Calculated properties

UK₄TeO₈ (space group Cmmm, orthorhombic), without spin polarization
functional: r2SCAN+rVV10
density: 4.80 g cm⁻³
cohesion energy: 4.78 eV atom⁻¹